First-principles data

- Cs2CaCe2S6 (C2/m, #12): r2SCAN+rVV10 number of 5p electrons per cesium atom in filled states 6.0, Cs 5p-band center vs. VBM (occupied states) -7.41 eV, number of 5d electrons per cerium atom in filled states 2.2, number of 4f electrons per cerium atom in filled states 1.0, Ce 4f-band center vs. VBM (occupied states) -0.41 eV, number of 3p electrons per sulfur atom in filled states 4.8
- Ca2NiCu3Ga4 (P-4m2, #115): r2SCAN meta-GGA d_NN(Cu–Ga) 2.39 Å, d_NN(Ni–Ga) 2.39 Å, d_NN(Ca–Cu) 3.13 Å
- β-V4As3: r2SCAN meta-GGA number of 3d electrons per vanadium atom in filled states 4.0, centre of gravity of the occupied V 3d states with respect to the Fermi energy -1.90 eV, number of 4s electrons per arsenic atom in filled states 1.6, centre of gravity of the occupied As 4s states with respect to the Fermi energy -11.82 eV, number of 4p electrons per arsenic atom in filled states 3.8, centre of gravity of the occupied As 4p states with respect to the Fermi energy -3.98 eV
- RhPt6Ge (Fmmm, #69): r2SCAN meta-GGA reflectivity for light of wavelength 450 nm 64 %, reflectivity for light of wavelength 550 nm 70 %, reflectivity for light of wavelength 633 nm 73 %, reflectivity for light of wavelength 650 nm 73 %
- LaIr2Si2N (I4/mmm, #139): r2SCAN meta-GGA bulk modulus 202 GPa
- PdSn3 (Cmce, #64): r2SCAN meta-GGA hyperbolic bandwidth 0.00 eV, average interband ε₂ between 800 and 2500 nm 66
- ScAuZn (P-6m2): r2SCAN meta-GGA wavelength of the reflectance dip 560 nm, reflectance R(λ_dip) 48 %
- CaMgAgZn2 (Imm2): r2SCAN meta-GGA ΔH_f -0.20 eV per atom